Simulation summary

We ran GGA-PBE on a two-dimensional crystal of NiMnCl₄ (at the lattice parameters of CdNiCl₄) and found that its computed band-gap energy is 0.85 eV.

We ran GGA-PBE on a two-dimensional crystal of stannic selenide (at the lattice parameters of SnS₂) (remark: without LO-TO splitting) and found that its maximum zone-center phonon frequency (no LO-TO splitting) is 270 cm⁻¹.